Computed values

| Compound | Case | Functional | Remark | Result |
|---|---|---|---|---|
| aqueous cleavage of the Si-O bond of Si(CH3)-O at a corner of the cage Si4O6, whose other corners bear H (a cluster model of a low-k organosilicate) by water | model with 3 extra explicit waters, reacting directly in pure water without forming an adduct | ωB97M-V/C-PCM//B3LYP-D4 | this method missed its lab check; the change with temperature is unreliable | per-bond log10 TST rate (rate in s⁻¹) in water alone at T = 80 °C -2.9; per-bond log10 TST rate (rate in s⁻¹) in water alone at T = 160 °C -1.7 |
| t-HfO$_{2}$ (112) slab in vacuum (P42/nmc, 8 cation layers) | indexed to lattice parameters 3.6, 3.6 and 5.2 Å, clean slab with relaxed in-plane lattice vectors, areas of the bulk-truncated slab | r2SCAN+rVV10 | not checked against measurements; the film left that phase as it relaxed, and what it became depends on the search | mean cation q$_{Bader}$ (cation layer 1 from the surface, two-face average) 2.61 e; mean cation q$_{Bader}$ (cation layer 2 from the surface, two-face average) 2.64 e; mean cation q$_{Bader}$ (cation layer 3 from the surface, two-face average) 2.66 e; mean cation q$_{Bader}$ (cation layer 4 from the surface, two-face average) 2.65 e |